When Bi4Se3O4 [Amm2] is calculated with GGA-PBEsol, the average electron effective mass is 0.38 m_0. When ZrHf2S2Se4 [P-3m1] is calculated with r2SCAN+rVV10, the average electron effective mass is 0.51 m_0. We ran r²SCAN on K2PbZnF6 [Fm-3m] and found that its average electron effective mass is 0.72 m_0. We ran r²SCAN on IrSbSe [Pmn2_1] and found that its average electron effective mass is 0.41 m_0. We ran DFT-LDA on RbCu3SSe [P3m1] and found that its average electron effective mass is 0.42 m_0. When InGaSSe [Pm] is calculated with SCAN+rVV10, the average electron effective mass is 0.16 m_0. We ran r²SCAN on Cd4HgZnS6 [P3m1] and found that its average electron effective mass is 0.14 m_0. We ran r²SCAN on LiRhSSe [R3m] and found that its average electron effective mass is 0.35 m_0. We ran AK13 on MgZnSnO4 [Imma] and found that its average electron effective mass is 0.35 m_0. When Li2RbPSe2S2 [Fmm2] is calculated with r²SCAN, the average electron effective mass is 0.63 m_0. When Ca2PdPtH8 [C2/m] is calculated with MN15-L, the average electron effective mass is 0.31 m_0. We ran rev-vdW-DF2 on Ga4AlAsP4 [R3m] and found that its average electron effective mass is 0.12 m_0. When LaGaF6 [Fm-3m] is calculated with GGA-PBEsol, the average electron effective mass is 0.81 m_0. When MgCuP [P63mc] is calculated with MS1, the average electron effective mass is 0.34 m_0. We ran GGA-PBEsol on BaPbSSe [R3m] and found that its average electron effective mass is 0.24 m_0. When ScBa2TaO6 [Amm2] is calculated with TASK (remark: doubtful), the average electron effective mass is 0.70 m_0. We ran WC on KSbS2 [P-3m1] and found that its average electron effective mass is 0.22 m_0. We ran rMGGAC on NaLiH4O2BrI [Pm] and found that its average electron effective mass is 0.40 m_0. When KRbRuS2Cl4 [I-4m2] is calculated with DFT-LDA, the average electron effective mass is 1.03 m_0. We ran DFT-LDA on Ca3PbO5 [P-43m] and found that its average electron effective mass is 0.32 m_0. We ran r²SCAN on ordered GaP0.8As0.2 [I-4m2] (remark: doubtful) and found that its average electron effective mass is 0.30 m_0. We ran GGA-PBEsol on Ba2SrAs2 [P-3m1] (remark: doubtful: the gap is so narrow that the bands may be inverted) and found that its average electron effective mass is 0.37 m_0. When RbBaSrTlI6 [R3] is calculated with r²SCAN, the average electron effective mass is 1.02 m_0. When CsSrP [P4/nmm] is calculated with DFT-LDA, the average electron effective mass is 0.24 m_0. When Mg2Zn3HgO6 [C2] is calculated with r2SCAN+D3(BJ)-ATM, the average electron effective mass is 0.23 m_0. When BaMgBiF [P4/nmm] is calculated with TASK, the average electron effective mass is 0.33 m_0. When Mg2CdZn2O5 [R-3m] is calculated with GGA-PBEsol, the average electron effective mass is 0.23 m_0. We ran HSE on AgCuCdSnS4 [I-4] and found that its average electron effective mass is 0.16 m_0. When SrCrF6 [P312] is calculated with HISS (remark: doubtful), the average electron effective mass is 7.36 m_0. We ran GGA-PBEsol on cesium tellurate (Cs2TeO4) [I-42m] and found that its average electron effective mass is 0.83 m_0. When BaAlGaSiSe6 [P1] is calculated with SOGGA11, the average electron effective mass is 0.47 m_0. When YScInN3 [Imm2] is calculated with r²SCAN, the average electron effective mass is 0.42 m_0.